First-principles data

| Compound | Symmetry | Case | Method | Direction-averaged hole mass from G0W0 [m0] |
|---|---|---|---|---|
| ilmenite-type MgGeO3 | - | - | G0W0 from r²SCAN, with spin-orbit coupling where it matters, averaged at 300 K, over all directions | 2.12 |
| CdZnSbAs | P212121, No. 19 | start: r²SCAN, carriers: holes | G0W0 from r²SCAN, with spin-orbit coupling where it matters, averaged at 300 K, over all directions | 0.24 |
| BeB2S4 | I-4, No. 82 | - | G0W0 from r²SCAN, with spin-orbit coupling where it matters, averaged at 300 K, over all directions | 0.79 |
| RhIrSe3 | R-3, No. 148 | start: HSE06, carriers: holes | G0W0 from HSE06, with spin-orbit coupling where it matters, averaged at 300 K, over all directions | 0.55 |